Simulation summary

| Crystal | System | Theory | Remark | Result |
|---|---|---|---|---|
| clean surface of Al$_{2}$O$_{3}$ in the amorphous phase | C atom (in C2H5Zn; bonded to 3 H and C) of reacted ZnEt2 (split into C2H5Zn (on O) and C2H5 (on Al)), surface coverage 0.90 nm⁻² | PBEsol ΔSCF on r2SCAN+rVV10 geometries | its lab check passed, but had no case like this; one small patch, and a learned potential made the glass; other products may be lower | C 1s binding energy (referenced to the vacuum level of the adsorbate-free surface, calibrated to one measured line) 290.13 eV |
| bare Ge(100), with buckled dimers (p(2×2)) | C atom (bonded to H, C and S, and to Ge of the surface; one of 2 alike) of intact adsorbed thiophene, coverage 0.78 per nm² | HSE06 ΔSCF on r2SCAN+rVV10 geometries | its lab check passed, but had no case like this | C 1s binding energy (referenced to the vacuum level of the adsorbate-free surface, calibrated to one measured line) 289.49 eV |
| O-covered Ir(111) (0.25 ML, fcc sites, 2×2) | C atom (bonded to 3 H and Al) of intact adsorbed AlMeCl2, surface coverage 0.98 nm⁻² | r2SCAN ΔSCF on r2SCAN+rVV10 geometries | its lab check passed, but had no case like this; at best metastable, as a reacted form is lower | C 1s core-level binding energy (CLBE, Fermi-level reference, aligned to one measured peak) 282.72 eV |
| Mo(110) (clean surface) | C atom (bonded to O and 3 C; C-O 1.44 Å, C-C 1.53 Å; one of 3 alike) of intact adsorbed Hf(OtBu)4, surface coverage 0.65 nm⁻² | RPBE ΔSCF on r2SCAN+rVV10 geometries | its lab check passed, but had no case like this | C 1s core-level binding energy (CLBE, Fermi-level reference, aligned to one measured peak) 286.78 eV |
| bare (010) β-Ga$_{2}$O$_{3}$ | C atom (in C4F5; bonded to F and 2 C, and to O of the surface) of reacted hexafluorobutadiene (split into F (on Ga) and C4F5 (on Ga and O)), surface coverage 0.73 nm⁻² | PBEsol ΔSCF on r2SCAN+rVV10 geometries | its lab check passed, but had no case like this; the surface is metastable, as it has a lower form; other products may be lower | C 1s binding energy (referenced to the vacuum level of the adsorbate-free surface, calibrated to one measured line) 294.23 eV |
| bare Cu2O(111) | C atom (bonded to 3 H and C; one of 2 alike) of intact adsorbed iPrOH, coverage 0.81 per nm² | r2SCAN ΔSCF on r2SCAN+rVV10 geometries | its lab check passed, but had no case like this; another termination may be more stable; the surface is metastable, as it has a lower form; includes a rearrangement of the slab | C 1s binding energy (referenced to the vacuum level of the adsorbate-free surface, calibrated to one measured line) 290.29 eV |
| Al(111) (clean surface) | C atom (in C2H5; bonded to 2 H and C, and to Al of the surface; one of 2 alike) of the adsorbed product of the step ZnEt* → Zn* + Et* (earlier: ZnEt2 dissociates at its bond to Et), surface coverage 0.91 nm⁻² | r2SCAN ΔSCF on r2SCAN+rVV10 geometries | its lab check passed, but had no case like this; the product may have lower forms | C 1s core-level binding energy (CLBE, Fermi-level reference, aligned to one measured peak) 283.23 eV |
| bare hexagonal La2O3(0001) | C atom (bonded to H and 2 C, and to La of the surface) of intact adsorbed hexafluoroacetylacetone (enol), coverage 0.83 per nm² | r2SCAN ΔSCF on r2SCAN+rVV10 geometries | its lab check passed, but had no case like this; a little less sure, as it converged slowly | C 1s binding energy (referenced to the vacuum level of the adsorbate-free surface, calibrated to one measured line) 288.93 eV |